formula	case	theory	remark	out-of-plane IR intensity per cell [km/mol]
H–Si(100)(2×1) with one Si–H bond per dimer atom	band of the bend of CH bonded to two C and Hf (the 6th highest in wavenumber of 6 such; 3 modes per cell) at the reacting site after the step Si-H* + HfCp(NMe2)3 → Si-Hf(C5H5)(NMe2)2* + HNMe2, cell area 1.2 nm²	r²SCAN+rVV10	not checked against measurements; this method's intensities are noisy on Si and Ge, and weak ones by twofold or more; the product may have lower forms	21